Computed values

Formula & Case & Method & Shortest nonbonded distance from S of the adsorbed species to H of the substrate surface [Å] & Largest adsorption-induced change in S-H bond length [Å] \\
\hline
H$_2$S/Si(100)-(2×1)-H (one H bonded to each dimer atom) & 0.85 intact molecules per nm² & r2SCAN+rVV10 & 2.78 & 0.002 \\
H$_2$S adsorbate on β-phase Si$_3$N$_4$(0001) with 6.0 F and 6.0 NH per nm² & 0.67 intact molecules per nm² & r2SCAN+rVV10 & 2.71 & 0.001 \\